Simulation summary

[GGA-PBEsol] Na2ScSbSe4 in P2/m: V/N = 24.0 A^3/atom
[PET-OMat-S (machine-learned potential)] Li8Cu in I4/mmm, #139, +1% isotropic strain within the (100) plane: V/N = 17.7 A^3/atom
[Stillinger-Weber (force field)] Zn3Hg3S4Te2 in P3m1, #156: V/N = 24.8 A^3/atom
[r²SCAN] Zr3Ni4Ge4 in Immm, #71: V/N = 15.0 A^3/atom
[vdW-DF3-opt1] TaRu2Al5 in I4/mmm, #139, at 6 GPa: V/N = 14.3 A^3/atom
[SevenNet-0 (machine-learned potential)] AgCuHgSnTe4 in I-4, #82: V/N = 33.0 A^3/atom
[r2SCAN+SOC] ZrIrSi in P-62m, #189: V/N = 16.6 A^3/atom
[HSE06] Sc2Ti2CrAl3 in I-4m2, #119: V/N = 16.8 A^3/atom